At the PBE level, spinel ZnNi2O4 (+3.6% biaxial strain in the (111) plane, other dimensions held) shows a calculated band gap of 0.00 eV.
At the PBE level, Hf1 O6 Pb2 Ru1 [#123] (at 5 GPa) shows a mean density of states in a window of roughly ±0.2 eV centred on E_F of 0.324 states/eV per atom, a near-E_F spin polarization of -9.89 % and a maximum spin magnetic moment on a single atom of 1.083 Bohr magnetons.
At the LDA level, Al1 Ga1 In2 Mg2 O8 [#6] (remark: doubtful) shows a hole conductivity effective mass (directional harmonic mean) of 4.810 mₑ.
At the LDA level, WS2 [Pa-3] (remark: doubtful: it includes the strain energy of another functional's geometry) shows a ΔE (vs. R3m phase) of 654.2 meV per atom.